DFT results

We ran PBE on a neutral missing Ta atom (v(Ta)) in TaW [Cmmm] (simulation box of 32 atoms) and found that its density of states N(E) averaged over approximately EF ± 0.4 eV is 0.740 states/eV per atom.
We ran PBEsol on a neutral Cu-on-P antisite defect (Cu(P)) in CaCuP [P63/mmc] (simulation box of 24 atoms) and found that its density of states N(E) averaged over approximately EF ± 0.4 eV is 0.243 states/eV per atom.
We ran PBEsol on NaPd3 [I4/mmm] (remark: doubtful) and found that its density of states N(E) averaged over approximately EF ± 0.4 eV is 0.907 states/eV per atom.
We ran r2SCAN+SOC on a Ta-on-Nb substitution (Ta(Nb)) (next to 2 C and 4 N) in Ti3Nb2CN4 [Cm] (Ta doping level: 25%) and found that its density of states N(E) averaged over approximately EF ± 0.4 eV is 0.385 states/eV per atom.
We ran PBEsol on a Pb-on-Hf substitution (Pb(Hf)) in AlB2-type hafnium diboride [P6/mmm] (Pb doping level: 12.5%) and found that its density of states N(E) averaged over approximately EF ± 0.4 eV is 0.136 states/eV per atom.
When a Sn-on-Ti substitution (Sn(Ti)) (site 1 of 4) in Ti2CN [Cmmm] (Sn doping level: 12.5%) is calculated with PBE, the density of states N(E) averaged over approximately EF ± 0.4 eV is 0.324 states/eV per atom.
When Ag substituting for Ir in IrRh2 [P-3m1] (under -1.6% of biaxial strain in the (0001) plane ({111} on the underlying cubic axes), 11.1% Ag) is calculated with PBE, the density of states N(E) averaged over approximately EF ± 0.4 eV is 1.284 states/eV per atom.
When a neutral Ga-on-As antisite defect (Ga(As)) in InGaNAs [R3m] (simulation box of 28 atoms) is calculated with r2SCAN, the density of states N(E) averaged over approximately EF ± 0.4 eV is 0.145 states/eV per atom.
When Ba3Sr [Fm-3m] is calculated with SCAN, the density of states N(E) averaged over approximately EF ± 0.4 eV is 1.354 states/eV per atom.
When Ni substituting for Mn in FeMn [Pm-3m] (25% Ni) is calculated with PBEsol, the density of states N(E) averaged over approximately EF ± 0.4 eV is 1.528 states/eV per atom, the spin polarisation near the Fermi level is 20.82 %, the net spin magnetisation per cell is 12.94 μ_B and the maximum local spin moment is 1.994 μ_B.
We ran vdW-DF-C09 on B substituting for C (site 2 of 2) in HfTa2C3 [Immm] (16.7% B) and found that its density of states N(E) averaged over approximately EF ± 0.4 eV is 0.272 states/eV per atom.
We ran PBEsol on a vanadium-on-Si substitution (site 2 of 5) in Si5CGe4 [R3m] (site fraction 1/15) and found that its density of states N(E) averaged over approximately EF ± 0.4 eV is 0.191 states/eV per atom, its spin polarisation near the Fermi level is 36.66 %, its net spin magnetisation per cell is 1.215 μ_B and its maximum local spin moment is 1.109 μ_B.
When Hf2NbTi2C5 [Imm2] is calculated with SCAN, the density of states N(E) averaged over approximately EF ± 0.4 eV is 0.196 states/eV per atom.
When a Sn-on-Si substitution (Sn(Si)) in Hf2CSi [Imm2] (Sn doping level: 25%) is calculated with PBEsol, the density of states N(E) averaged over approximately EF ± 0.4 eV is 0.619 states/eV per atom.
We ran PBEsol on a neutral missing Ni atom (v(Ni)) (site 3 of 3) in PtNi3Si4 [Pm] (simulation box of 32 atoms) and found that its density of states N(E) averaged over approximately EF ± 0.4 eV is 0.310 states/eV per atom.
When P substituting for N in rock-salt ZrN [Fm-3m] (1 in 16) is calculated with AM05, the density of states N(E) averaged over approximately EF ± 0.4 eV is 0.329 states/eV per atom.
We ran PBE on Mg3NiO4 [Pm-3m] (remark: not the ground state) and found that its density of states N(E) averaged over approximately EF ± 0.4 eV is 0.216 states/eV per atom and its maximum local spin moment is 1.039 μ_B.
When substitutional Fe (Fe(Co)) in hcp cobalt (-3% equibiaxial strain parallel to (0001), Fe doping level 6.25%) is calculated with PBE+rVV10L, the density of states N(E) averaged over approximately EF ± 0.4 eV is 1.049 states/eV per atom, the spin polarisation near the Fermi level is -52.96 %, the net spin magnetisation per cell is 26.41 μ_B and the maximum local spin moment is 2.510 μ_B.
We ran PBEsol on a Li-on-Ni substitution (Li(Ni)) (site 2 of 3) in Ni3CuAl4 [P4/mmm] (site fraction 1/12) and found that its density of states N(E) averaged over approximately EF ± 0.4 eV is 0.308 states/eV per atom.
When a neutral Re vacancy in VRe2TaO8 [Cmmm] (24-atom cell) is calculated with PBE, the density of states N(E) averaged over approximately EF ± 0.4 eV is 0.389 states/eV per atom, the spin polarisation near the Fermi level is 19.07 %, the net spin magnetisation per cell is 2.75 μ_B and the maximum local spin moment is 1.298 μ_B.
When GaAlNP [Pmm2] is calculated with r2SCAN+D3(BJ), the density of states N(E) averaged over approximately EF ± 0.4 eV is 0.031 states/eV per atom.
When a Zr-on-Hf substitution (Zr(Hf)) in HfVSi [P4/nmm] (Zr doping level: 25%) is calculated with LDA, the density of states N(E) averaged over approximately EF ± 0.4 eV is 0.523 states/eV per atom.
We ran BLYP on β-tin [I41/amd] and found that its density of states N(E) averaged over approximately EF ± 0.4 eV is 0.575 states/eV per atom.
When TiTaAl4 [Amm2] is calculated with PBE, the density of states N(E) averaged over approximately EF ± 0.4 eV is 0.441 states/eV per atom.